Computed values

## acid hydrolysis of the In–As bond in the InAs cluster model In(OH)₂(H₂O)-AsH₂ by aqueous H₃O⁺, no additional explicit waters, 1 M etchant, hydrolysis path
DLPNO-CCSD(T)/CBS//B3LYP-D4 plus ωB97M-V/SMD solvation results
remark: this method missed its lab check; the change with temperature is unreliable; the metal has fewer neighbors than in many solids, so may react far more easily than its film; the metal may hold too few waters; with so few waters the barrier may be far off; ωB97M-V's barriers on metals are below measured ones
per-bond log10 TST rate (rate in s⁻¹) for 1 M etchant at T = 80 °C: -6.7
per-bond log10 TST rate (rate in s⁻¹) for 1 M etchant at T = 160 °C: -3.3

## amorphous-phase Ga₂O₃, Ga atom (with a share of the trapped electrons; neighbours O at 1.81, 1.92 and 1.95 Å; nearest metal Ga at 2.45 Å; 4.79 Å from the defect) at interstitial H (charge -1; as a hydroxyl; nearest metals Ga at 2.4 Å, Ga at 2.5 Å, Ga at 2.7 Å, Ga at 2.9 Å and Ga at 3.2 Å)
LAK on r²SCAN geometries results
remark: such values missed their lab check; a learned potential made the glass; metals trap two of the electrons; includes a lasting rearrangement of the glass
C_Q(⁷¹Ga): 24.6 MHz
EFG tensor asymmetry: 0.61

## bare Cu(111), F atom (bonded to P; one of 3 alike) of intact adsorbed PF3, coverage 1.14 per nm²
PBEsol ΔSCF on r²SCAN+rVV10 geometries results
remark: its lab check passed, but had no case like this
F 1s core-level binding energy relative to EF (calibrated against one experimental peak): 687.00 eV

## TiSi₂ (Fddd, No. 70), rhenium atoms randomly occupying titanium lattice sites, 36% of Ti sites, equivalent to 11.9 per 100 total lattice sites
PBEsol results
smallest nearest-neighbour separation between rhenium atoms: 3.11 angstrom
shortest Re–Ti distance: 3.11 angstrom
shortest Re–Si distance: 2.47 angstrom
smallest nearest-neighbour separation between titanium atoms: 3.07 angstrom
shortest Ti–Si distance: 2.50 angstrom
smallest nearest-neighbour separation between silicon atoms: 2.43 angstrom

## ordered GeSe₀.₂₅S₀.₇₅ (P1̄, No. 2), I_S, ordered alloy phase, 2i site with 3 Ge in the first coordination shell, ⟨d⟩ = 2.43 Å, atoms exchanged with pure-element reservoirs
HSE06 results
remark: not checked against measurements
defect formation energy at mid-gap: 1.12 eV
most stable charge state with the Fermi level at midgap: 1 e
ΔEf(q = +1) with the Fermi energy at the VBM: 0.30 eV
ΔEf(q = 0) with the Fermi energy at the VBM: 1.74 eV

## Si₂H₆* + Br* → SiH₃SiH₂* + HBr* on Si-terminated TaSi₂(101̄2) with a Br precoverage of 7.9 per nm², cell cross-section 1.53 nm^2
harmonic transition-state theory on optB88-vdW//rev-vdW-DF2 results
remark: the same calculation in rev-vdW-DF2 missed its lab check on clean surfaces' barriers; the surface itself rearranges; it may split as it lands; the layer rearranges into a higher form than its reference, and a lower one may exist; an adsorbed state may be short-lived; the layer has a lower arrangement that the search missed; the barrier may be too high, as the path starts above the reactants' lowest state; may include a further rebuilding of the surface
log10 of the site-normalized forward rate constant in s⁻¹ at unit coverages, 200 °C: -7.8
log10 of the site-normalized forward rate constant in s⁻¹ at unit coverages, 300 °C: -4.5
log10 of the site-normalized forward rate constant in s⁻¹ at unit coverages, 400 °C: -2.2

## Ge(110), with one H on each top Ge atom, etch step (*Ge)(*GeH)2GeBr + Br2(g) → (*GeH)2GeBr2 + *GeBr (Br2 breaking the Ge-Ge back bond), 1.36 nm² cell
r²SCAN+rVV10 results
zero-point energy correction to the pre-reaction adsorption energy: 0.01 eV
difference in zero-point vibrational energy between the product and the separated reactants: 0.02 eV

## polar orthorhombic ZrO₂ doped with 3.12% Sr (cation-site basis) with both compensating (1.56%) and uncompensated (3.12%) vacancies on the O sites, cell and ions relaxed to zero stress, single Zr₃₁SrO₆₁ SQS cell
r2SCAN results
remark: not checked against measurements
K_VRH: 192 GPa
arithmetic mean of the Voigt and Reuss shear moduli: 94 GPa